{"compound": "amorphous Al2O3", "system": "reaction Al-O + HBr → Al-Br + H-O of one molecule with one Al-O bond, at one 1.74 Å bond picked as typical, with the attacked Al bonded to 4 O, and the leaving O to 3 Al at angles of 114° and 116° to the bond, with the molecule beside it, before it reacts", "method": "r2SCAN+rVV10", "remark": "a learned potential made the glass; other bonds change too", "d(Al–O) between the attacked and leaving atoms [Å]": 1.74, "distance between the attacked Al and the Br of the molecule [Å]": 3.27, "internuclear distance r from the transferred H to the Br of the attacking molecule [Å]": 1.44, "internuclear distance r from the migrating H to the leaving-group O [Å]": 3.89}